Calculated properties

| formula | space group | case | method | remark | result | lab value |
|---|---|---|---|---|---|---|
| quartz (silicon(IV) oxide) | P3₂21 | Li–Mg defect pair (Liᵢ–Mg_Si), charge +1, spin 1, about C2 symmetry | DD-PBE0 on HSE06 geometries | the ground state is unsure | net spin on all the Li atoms 0.00 electrons; net spin on all the Mg atoms 0.00 electrons; net spin on all the O atoms 2.02 electrons; net spin on all the Si atoms -0.02 electrons | - |
| clean Pt(111) | - | C atom (bonded to 2 H, C and S) of intact adsorbed EtSH, coverage 0.94 per nm² | r2SCAN on r2SCAN+rVV10 geometries | - | Bader charge of C (ground state) -0.11 e; Bader charge of C (with the core hole, counting its charge) -1.08 e; adsorbate's gain of Bader electrons with the core hole (which overstates the charge transfer) 0.55 | - |
| dissociation of adsorbed N₂H₄ into adsorbed NH₂NH and H on the Rh(211) surface precovered with 1.7 MeCp ligands per nm² | - | 1.78 nm² cell | RPBE//rev-vdW-DF2 | not checked against measurements; the layer has a lower arrangement that the search missed | reaction energy (each species adsorbed separately) -0.43 eV | - |
| Ti2CN | I41/amd | Cl migration by the interstitial mechanism, at rest Cl takes a site of C and pushes that atom out, in the slowest direction, within the (001) plane | r2SCAN+rVV10 + harmonic transition-state theory on rescaled r2SCAN geometries and vibrations | not checked against measurements; the lowest interstitial has a host atom off its site, which may take a high barrier to reach; in the undisturbed crystal it would dissolve less, bind to vacancies much more strongly and perhaps move faster; the small cell strains the interstitial, raising its energy; the small cell strains the saddle, raising its energy; a lower path may have been missed; most of the impurity would be trapped at vacancies, so a measured diffusivity would be lower; reaching this path from the most stable site may cost more | log10 of the diffusivity in m²/s (100 °C) -65.8; log10 of the diffusivity in m²/s (400 °C) -39.8; log10 of the diffusivity in m²/s (800 °C) -27.9; activation energy of diffusion (Arrhenius slope at 400 °C) 4.30 eV; log10 of the diffusion prefactor D0 in m²/s (400 °C) -7.7 | - |
| OH⁻-induced rupture of the Si–Si bond in the model SiGe cluster SiF₃-Si(SiH₃)(GeH₃)₂ in water | - | 3 further explicit waters, etchant at 1 mol/L, associative path | r2SCAN-D4/SMD//B3LYP-D4 | this method missed its lab check | Gibbs energy of the first intermediate relative to the separated reactants (adduct, 25 °C) -68.6 kJ/mol; Gibbs energy of the second transition state relative to the separated reactants (Si-Si breaks, 25 °C) -28.0 kJ/mol; Gibbs energy of the second intermediate relative to the separated reactants (with the bond broken and a new group on the center, 25 °C) -42.8 kJ/mol; Gibbs energy of the third intermediate relative to the separated reactants (with the bond broken and a new group on the center, 25 °C) -36.4 kJ/mol; Gibbs energy of the fourth transition state relative to the separated reactants (H transfer, 25 °C) -39.4 kJ/mol; Gibbs energy of the product complex relative to the separated reactants (25 °C) -153.2 kJ/mol | - |
| the reaction H2* → 2 H* on Al-terminated Al3Ta(110) precovered with 15.8 Ta per nm² | - | 1.4 nm² cell | harmonic transition-state theory on rev-vdW-DF2 | this method missed its lab check on clean surfaces' barriers | log10 of the backward rate constant in s⁻¹ (300 °C, per site at unit coverages) -2.6; log10 of the reaction probability per collision from the gas (300 °C) 0.0 | - |
| diamond cubic elemental silicon | - | substitutional Tc atom (TcSi), net spin 1 μB at charge 0 and 0 μB at charge -1 | HSE06 | - | transition level above valence band (0/-1) 0.47 eV; transition level below conduction band (0/-1) 0.67 eV | Si (Fd-3m): defect level below the conduction band = 0.07 eV (for Tc, acceptor) |
| gas-phase product complex V(N(CH₃)₂)Cl₃·Al(N(CH₃)₂)2Cl from the ligand exchange VCl₄ + Al(N(CH₃)₂)3 | - | doublet | r2SCAN-D4//ωB97X-D3(BJ) | not checked against measurements | enthalpy at 298 K relative to the separated reactants -241.3 kJ/mol | - |